First-principles data

* Sr4SnO5 (strontium tin oxide) (space group P21/c): r2SCAN meta-GGA heat of formation -2.63 eV atom⁻¹
* Mg3GeO5 (space group P63/mmc): r2SCAN meta-GGA volume per atom 10.1 Å³ per atom
* CuMgGe3N5 (space group C2): r2SCAN meta-GGA heat of formation -0.24 eV atom⁻¹
* Mn3Si6O16 (space group P-1): r²SCAN+U+rVV10 modulus of rigidity 29 GPa, modulus of elasticity in tension 77 GPa
* SrSc2SiO6 (space group P212121): r2SCAN meta-GGA heat of formation -3.48 eV atom⁻¹
* Ta2MoN5 (tantalum molybdenum nitride) (space group C2): r2SCAN meta-GGA largest local moment 0.36 μ_B, μ0M 0.00 T, min(E_non-FM) − EFM -6 meV per magnetic atom
* YZrIrO6 (yttrium zirconium iridium oxide) (space group Cc): r2SCAN meta-GGA heat of formation -2.58 eV atom⁻¹
* MgScN (space group P4/nmm): r2SCAN meta-GGA ρ_calc 3.05 g/cm3, energy above the convex hull of competing phases 14 meV per atom, cohesive energy per atom 4.95 eV atom⁻¹, density of states at the Fermi level 0.16 per eV per atom
* Fe2Ge (iron germanide) (space group Pbcm): r2SCAN meta-GGA compression modulus 132 GPa
* Cu2Ru2O5 (copper ruthenium oxide) (space group P-1): r2SCAN meta-GGA heat of formation -0.91 eV atom⁻¹
* BaTa2Zn6 (space group P-6m2), no spin: r2SCAN meta-GGA calculated band gap Eg 0.00 eV
* intermetallic RuIrSn6 (space group C2/m): r2SCAN meta-GGA total magnetic moment per atom 0.00 μB per atom
* BaSrCrRuO6 (space group F-43m): r2SCAN meta-GGA total magnetic moment per atom 0.00 μB per atom
* La2CeTh4O13 (lanthanum cerium thorium oxide) (space group P1): HSE06 hybrid DFT calculated band gap Eg 3.93 eV
* CuTcN2 (copper technetium nitride) (space group P-6m2): r2SCAN meta-GGA modulus of rigidity 106 GPa, modulus of elasticity in tension 279 GPa
* Mg3SiPN5 (space group P63mc): r²SCAN+rVV10 volume per atom 13.2 Å³ per atom